First-principles data

When AlNbC₂ (space group P3m1, trigonal) is calculated with r²SCAN, the average DOS within approximately ±0.2 eV of the Fermi level is 0.136 states/eV per atom.
When Si₂CGe (space group Cm, monoclinic) is calculated with rVV10, the average DOS within approximately ±0.2 eV of the Fermi level is 0.389 states/eV per atom.